r2SCAN meta-GGA run on Ga2InSc2(201) slab (P4/mbm) finished: surface energy = 1.14 J/m²
r2SCAN meta-GGA run on GaInSc4(10-12) slab (P-6m2) finished: surface energy = 1.34 J/m²
r2SCAN meta-GGA run on Sc4Cu3O8(10-11) slab (R-3m) finished: surface energy = 0.85 J/m²
r2SCAN meta-GGA run on LuHf2Pt3SnGeBi(010) slab (C2221) finished: surface energy = 1.56 J/m²